DFT-HSE06 gives Ta substituting for Hf (site 3 of 3) in Hf5Ti2C7 (P-1) (1 in 10) a density of electronic states g(E) within roughly 0.4 eV on either side of the Fermi level of 0.112 states/eV per atom.
DFT-PBEsol gives Bi$_{6}$AgPt (R$\bar{3}$, No. 148) (remark: doubtful) a density of electronic states g(E) within roughly 0.4 eV on either side of the Fermi level of 0.466 states/eV per atom.
DFT-HSE06 gives a neutral vacant copper site (next to 12 Cu) in Cu$_{5}$Ru (C2/m, No. 12) (30 atoms per supercell) a density of electronic states g(E) within roughly 0.4 eV on either side of the Fermi level of 0.311 states/eV per atom.
DFT-r2SCAN gives Ca substituting for Sr (16-fold site) in Sr3Ag9Zn2 (Immm) (11.1% Ca) a density of electronic states g(E) within roughly 0.4 eV on either side of the Fermi level of 0.366 states/eV per atom.
mBEEF gives V2Pt9Ag (P4/mmm) a density of electronic states g(E) within roughly 0.4 eV on either side of the Fermi level of 0.881 states/eV per atom, a near-E$_{F}$ spin polarization of 27.32 % and a maximum spin magnetic moment on a single atom of 1.507 μ_B.
r2SCAN+D3(BJ)-ATM gives a neutral N interstitial in Sr5Pd2Ag (Fmmm) (32-atom cell) a density of electronic states g(E) within roughly 0.4 eV on either side of the Fermi level of 0.530 states/eV per atom.
DFT-r2SCAN gives In$_{6}$P$_{2}$As$_{3}$Sb (P2/m, No. 10) a density of electronic states g(E) within roughly 0.4 eV on either side of the Fermi level of 0.424 states/eV per atom, a Voigt–Reuss–Hill shear modulus of 31.96 GPa, a Young's modulus E in the Hill approximation of 83.43 GPa, a ν (Hill average) of 0.305, a longitudinal wave speed c$_{L}$ in a polycrystal of 4.166 km/s and a v$_{t}$ (polycrystal) of 2.205 km/s.
AM05 predicts that Al$_{5}$Mo (P6$_{3}$22, No. 182) has a density of electronic states g(E) within roughly 0.4 eV on either side of the Fermi level of 0.203 states/eV per atom.
DFT-r2SCAN gives substitutional aluminum on the zinc site in Ga$_{3}$ZnRh$_{4}$La$_{2}$ (P$\bar{4}$m2, No. 115) (1 out of 4) a density of electronic states g(E) within roughly 0.4 eV on either side of the Fermi level of 0.477 states/eV per atom.
DFT-r2SCAN predicts that InPd$_{6}$Fe (P4/mmm, No. 123) has a density of electronic states g(E) within roughly 0.4 eV on either side of the Fermi level of 0.650 states/eV per atom, a near-E$_{F}$ spin polarization of -17.57 % and a maximum spin magnetic moment on a single atom of 3.602 μ_B.
DFT-r2SCAN predicts that a neutral vacant iron site (site 2 of 2) in PtFe$_{2}$ (Pnma, No. 62) (24 atoms per supercell) (remark: doubtful: the cells may differ in a second way, such as a distortion that only some of them made, so their differences needn't come from the stated change) has a density of electronic states g(E) within roughly 0.4 eV on either side of the Fermi level of 0.652 states/eV per atom, a near-E$_{F}$ spin polarization of -60.27 %, a total spin moment m$_{s}$ of the cell of 48.76 μ_B and a maximum spin magnetic moment on a single atom of 3.245 μ_B.
r2SCAN+rVV10 gives IrTa (Pmma, No. 51) a density of electronic states g(E) within roughly 0.4 eV on either side of the Fermi level of 0.729 states/eV per atom.
DFT-PBEsol gives substitutional oxygen on the fluorine site in AgPtF$_{6}$ (R$\bar{3}$, No. 148) (1 out of 24) a density of electronic states g(E) within roughly 0.4 eV on either side of the Fermi level of 0.697 states/eV per atom.
r2SCAN+SOC predicts that a neutral vacant sulfur site in Cu$_{3}$AsS$_{4}$ (P$\bar{4}$3m, No. 215) (32 atoms per supercell) has a density of electronic states g(E) within roughly 0.4 eV on either side of the Fermi level of 0.328 states/eV per atom.
r2SCAN+SOC gives a neutral Ti vacancy in Ti4MoIr3 (I4/mmm) (32-atom cell) a density of electronic states g(E) within roughly 0.4 eV on either side of the Fermi level of 0.399 states/eV per atom.
DFT-PBEsol gives a substitutional indium atom in fcc Cu (1 out of 27) a density of electronic states g(E) within roughly 0.4 eV on either side of the Fermi level of 0.281 states/eV per atom.
HSEsol gives PtV$_{11}$ (Immm, No. 71) a density of electronic states g(E) within roughly 0.4 eV on either side of the Fermi level of 0.826 states/eV per atom.
DFT-PBEsol predicts that Zn$_{3}$Pt$_{4}$Pd$_{4}$ (Cm, No. 8) has a density of electronic states g(E) within roughly 0.4 eV on either side of the Fermi level of 0.797 states/eV per atom and a ΔE$_{mix}$ vs. C2/m Pd$_{8}$Zn$_{3}$ and C2/m Pt$_{8}$Zn$_{3}$ of -11.38 meV atom⁻¹.
HISS gives a neutral Te-on-As antisite (site 1 of 3) in Sc6As5Te (C2/m) (36-atom cell) (remark: doubtful: the average over energy may be far from the value at the Fermi level itself, and can even change the other way) a density of electronic states g(E) within roughly 0.4 eV on either side of the Fermi level of 0.195 states/eV per atom.
HISS gives substitutional phosphorus on the nitrogen site in ZnCa$_{3}$N (Pm$\bar{3}$m, No. 221) (1 out of 8) a density of electronic states g(E) within roughly 0.4 eV on either side of the Fermi level of 0.406 states/eV per atom.
BEEF-vdW gives Y3Cu9ZnGa5 (C2/m) (close pair) a density of electronic states g(E) within roughly 0.4 eV on either side of the Fermi level of 0.498 states/eV per atom.
DFT-HSE06 gives substitutional carbon on the nitrogen site in Zr$_{6}$N (C2/m, No. 12) (1 out of 4) a density of electronic states g(E) within roughly 0.4 eV on either side of the Fermi level of 0.579 states/eV per atom.
DFT-HSE06 predicts that a neutral hafnium antisite on the niobium site (site 1 of 3) in Nb$_{3}$Ti$_{3}$Hf$_{2}$C$_{4}$ (P3m1, No. 156) (48 atoms per supercell) has a density of electronic states g(E) within roughly 0.4 eV on either side of the Fermi level of 0.487 states/eV per atom.
DFT-r2SCAN predicts that substitutional cobalt on the iridium site in Ir$_{3}$Ca$_{5}$O$_{12}$ (P$\bar{6}$2m, No. 189) (1 out of 6) (remark: doubtful: the cells may be in different spin or electronic states, so their differences needn't come from the stated change) has a density of electronic states g(E) within roughly 0.4 eV on either side of the Fermi level of 0.312 states/eV per atom.
DFT-PBEsol predicts that a neutral vacant palladium site (site 3 of 5) in AgPd$_{14}$Hf (P4/mmm, No. 123) (32 atoms per supercell) has a density of electronic states g(E) within roughly 0.4 eV on either side of the Fermi level of 1.151 states/eV per atom.
DFT-r2SCAN predicts that Hf$_{6}$CN (P312, No. 149) has a density of electronic states g(E) within roughly 0.4 eV on either side of the Fermi level of 0.598 states/eV per atom, a Voigt–Reuss–Hill shear modulus of 84.43 GPa, a Young's modulus E in the Hill approximation of 215.0 GPa, a ΔE$_{mix}$ vs. P6322 Hf$_{3}$N and P6322 Hf$_{3}$C of -1.786 meV atom⁻¹, a ν (Hill average) of 0.274 and a longitudinal wave speed c$_{L}$ in a polycrystal of 4.583 km/s.
r2SCAN+rVV10+SOC predicts that a neutral vacant copper site (13-fold site) in ordered Hf$_{0.5}$Ti$_{1.5}$Cu (P4mm, No. 99) (24 atoms per supercell) has a density of electronic states g(E) within roughly 0.4 eV on either side of the Fermi level of 0.693 states/eV per atom.
DFT-PBEsol predicts that substitutional gold on the niobium site in A15 IrNb$_{3}$ (1 out of 24) has a density of electronic states g(E) within roughly 0.4 eV on either side of the Fermi level of 0.761 states/eV per atom.
DFT-PBEsol predicts that CrZr$_{3}$Se$_{6}$ (R$\bar{3}$, No. 148) has a density of electronic states g(E) within roughly 0.4 eV on either side of the Fermi level of 0.444 states/eV per atom, a near-E$_{F}$ spin polarization of 5.49 % and a maximum spin magnetic moment on a single atom of 2.622 μ_B.
DFT-r2SCAN predicts that MoTaS$_{3}$Se (Pmc2$_{1}$, No. 26) has a density of electronic states g(E) within roughly 0.4 eV on either side of the Fermi level of 0.420 states/eV per atom.
r2SCAN+SOC predicts that a neutral germanium antisite on the tin site (site 3 of 5) in Si$_{6}$GeSn$_{5}$ (Cm, No. 8) (36 atoms per supercell) has a density of electronic states g(E) within roughly 0.4 eV on either side of the Fermi level of 0.084 states/eV per atom.
DFT-r2SCAN predicts that PtTaSe$_{5}$ (Cmcm, No. 63) has a density of electronic states g(E) within roughly 0.4 eV on either side of the Fermi level of 0.251 states/eV per atom.